Task: estimate the DFT (r2SCAN) result for SrZnBiSb (space group Pnma, orthorhombic).
Answer: net magnetization 0.00 μ_B/atom

Task: estimate the r²SCAN+rVV10 result for Rb2Mo3As3 (space group P-6m2, hexagonal).
Answer: atomic volume 25.9 A^3/atom

Task: estimate the r²SCAN+rVV10 result for MoCl3 (molybdenum trichloride) (space group P-1, triclinic).
Answer: net magnetization 0.00 μ_B/atom

Task: estimate the r²SCAN+rVV10 result for As2Te3 (arsenic telluride) (space group Pnma, orthorhombic).
Answer: net magnetization 0.00 μ_B/atom